Simulation summary

We ran RPBE//r2SCAN+rVV10 on the reaction Zr* + 4 F* + 3 HCOOH(g) → Zr vacancy + ZrF(HCOO)3(g) + 3 HF(g) at a top Zr atom (originally bonded to 6 F) on β-ZrF4(100) surface (1.54 nm² surface cell) (remark: r2SCAN+rVV10 missed its lab check on which materials etch) and found that its energy of the overall reaction per atom removed is 1.95 eV.
We ran RPBE//r2SCAN+rVV10 on the reaction Al* + 3 F* + 2 SiI4(g) → AlFI2(g) + 2 SiFI3(g) at the added Al atom (originally bonded to 5 F) on α-AlF3(01-12) with an added AlF3 monomer (1.92 nm² surface cell) (remark: r2SCAN+rVV10 missed its lab check on which materials etch) and found that its energy of the overall reaction per atom removed is 1.40 eV.
When the reaction Al* + 3 F* + Hacnac(g) → Al vacancy + AlF2(acnac)(g) + HF(g) (acnac = 4-iminopent-2-en-2-olate) at a top Al atom (originally bonded to 3 O and 3 F) on fluorinated α-Al2O3(0001), with 15.3 F per nm² (1.37 nm² cell) is calculated with RPBE//r2SCAN+rVV10 (remark: r2SCAN+rVV10 missed its lab check on which materials etch), the energy of the overall reaction per atom removed is 1.66 eV.